With r2SCAN+rVV10, we obtain for P_S (site 4 of 4) in Pb6S4SeTe (Cm) (substituted fraction x = 1/12) a cell parameter a of 14.78 Å, a cell length b of 4.180 Å, a c-axis lattice parameter of 12.85 Å, a ⟨dNN⟩ (dopant site, 5-fold coordination) of 2.898 Å and a lattice volume change on a per-atom basis of -0.500 %. Calculations on Fe_Ir in VIr3 (Pm-3m) (doped with 4.17% iron) with DFT-r2SCAN yield a cell parameter a of 3.799 Å, a ⟨dNN⟩ (dopant site, 12-fold coordination) of 2.647 Å and a lattice volume change on a per-atom basis of -0.821 %. Calculations on Sn2Si3C2Ge3 (C2) with DFT-r2SCAN yield a cell parameter a of 11.39 Å, a cell length b of 5.263 Å and a c-axis lattice parameter of 8.233 Å. With DFT-r2SCAN, we obtain for Y3Sc4InN8 (P-4m2) a cell parameter a of 4.693 Å and a c-axis lattice parameter of 9.313 Å. With DFT-r2SCAN, we obtain for Ba_Cs in CsTlIn2I4 (P2/m) (substituted fraction x = 1/4) a cell parameter a of 8.703 Å, a cell length b of 5.185 Å, a c-axis lattice parameter of 8.799 Å, a ⟨dNN⟩ (dopant site, 6-fold coordination) of 3.464 Å and a lattice volume change on a per-atom basis of -0.881 %. Calculations on TaRhNi2 (P4/mmm) with DFT-r2SCAN yield a cell parameter a of 3.694 Å, a c-axis lattice parameter of 3.773 Å, a volumetric mass density of 12.94 g cm⁻³, a mean distance to the closest neighbouring atom of 2.612 Å and a mean interatomic distance between tantalum and its 12 nearest neighbouring atoms of 2.631 Å. Calculations on Mg_Fe in LiLa2FeO6 (R-3) (substituted fraction x = 1/4) with DFT-r2SCAN (remark: not the ground state) yield a cell parameter a of 5.535 Å, a c-axis lattice parameter of 12.94 Å, a ⟨dNN⟩ (dopant site, 6-fold coordination) of 1.991 Å and a lattice volume change on a per-atom basis of 2.073 %. Calculations on Cs4Fe2O5 (C2/c) with DFT-r2SCAN (remark: not the ground state) yield a cell parameter a of 7.440 Å, a cell length b of 18.20 Å and a c-axis lattice parameter of 7.707 Å. Calculations on Ga_Ti (12-fold site) in Ti5Te4 (I4/m) (substituted fraction x = 1/15) with DFT-r2SCAN yield a cell parameter a of 10.26 Å, a c-axis lattice parameter of 3.704 Å, a ⟨dNN⟩ (dopant site, 12-fold coordination) of 2.944 Å and a lattice volume change on a per-atom basis of -0.192 %. With DFT-r2SCAN, we obtain for Se substituting for Pb in alpha-PbO2 (Pbcn) (1 in 8) a cell parameter a of 5.037 Å, a cell length b of 5.928 Å, a c-axis lattice parameter of 5.469 Å, a ⟨dNN⟩ (dopant site, 6-fold coordination) of 2.052 Å and a lattice volume change on a per-atom basis of -0.684 %. With DFT-r2SCAN, we obtain for Zr2ZnPd8Ag (I4mm) (middle pair) a cell parameter a of 5.714 Å, a c-axis lattice parameter of 23.20 Å and a shortest Zn–Zn distance of 3.897 Å. With DFT-HSE06, we obtain for Ga3N2P (R3) a cell parameter a of 5.904 Å and a c-axis lattice parameter of 16.77 Å. Calculations on Na substituting for Pt (site 1 of 2) in D024 TiPt3 (P63/mmc) (2.78% Na) with DFT-r2SCAN yield a cell parameter a of 5.554 Å, a c-axis lattice parameter of 9.058 Å, a ⟨dNN⟩ (dopant site, 12-fold coordination) of 2.802 Å and a lattice volume change on a per-atom basis of 0.277 %. With DFT-r2SCAN, we obtain for Se substituting for S (site 2 of 3) in Ag3PS4 (Pmn21) (1 in 16) a cell parameter a of 7.637 Å, a cell length b of 6.950 Å, a c-axis lattice parameter of 6.469 Å, an average distance from the impurity site to its closest neighbour of 2.211 Å and a lattice volume change on a per-atom basis of 0.123 %. With DFT-r2SCAN, we obtain for In substituting for Ru in B2 RuAl (Pm-3m) (1 in 16) a cell parameter a of 3.000 Å, a ⟨dNN⟩ (dopant site, 8-fold coordination) of 2.753 Å and a lattice volume change on a per-atom basis of 1.814 %. Calculations on Zr2C (P-3m1) with DFT-r2SCAN yield a cell parameter a of 3.332 Å and a c-axis lattice parameter of 5.452 Å.